a-Al2O3 with an areal fluorine density of 7.2×10¹⁴ cm⁻², reaction Al* + F* + Zn(C2H5)2(g) → Al(C2H5)* + ZnF(C2H5)(g) at a top Al atom (originally bonded to 2 O and 2 F), cell area 1.11 nm²; r²SCAN+rVV10 (remark: not checked against measurements; one patch of a glass that a learned potential made; the surface is metastable, as it has a lower form); reaction energy of ligand uptake 0.65 eV
Si(100) 2×1 with both atoms of every dimer bearing one H, etch step Cl2(g) → Cl (on a further Si and a further Si) + Cl (on a further Si), with the surface's Si-Si parted (the first reaction of Cl2 near the Si-Si back bond of (*Si)SiCl3; once the site has reacted with 2 HCl), cell area 1.18 nm²; transition-state theory on HSE06-D3(BJ)//r²SCAN+rVV10 (remark: r2SCAN+rVV10 missed its lab check on barriers; a lower path may exist; another bond may react more easily); log10 of the gas-surface reaction rate per open site in s⁻¹ at 1 Torr and 25 °C, gas phase as the initial state -3.7; log10 of the gas-surface reaction rate per open site in s⁻¹ at 1 Torr and 250 °C, gas phase as the initial state -1.1; log10 of the gas-surface reaction rate per open site in s⁻¹ at 1 Torr and 600 °C, gas phase as the initial state 0.5; log10 of the rate constant (s⁻¹) from the adsorbed state at 25 °C 1.6; log10 of the rate constant (s⁻¹) from the adsorbed state at 250 °C 6.0; log10 of the rate constant (s⁻¹) from the adsorbed state at 600 °C 8.3
the reaction CH3C(C)CH3* → CH3C(C)CH2* + H* on Al/Co-terminated CoAl(110); RPBE//rev-vdW-DF2 (remark: not checked against measurements); reaction energy with each species adsorbed separately 0.15 eV
interstitial O in amorphous Ga-Zn oxide (Ga:Zn = 5:1), at a site where it rests at charge 0 as a peroxide ion, with O bonded to Ga at 2.00 Å, Zn at 2.32 Å, and O bonded to Ga at 1.89 Å, Ga at 1.93 Å, Fermi level at the conduction band minimum, against ½O2; DD-PBE0 (remark: a learned potential made the glass; not checked against measurements, and a related check on crystals missed; a single hole may be bound too weakly; one site in one model); defect formation energy E^f[X^q] for q = -1 -0.51 eV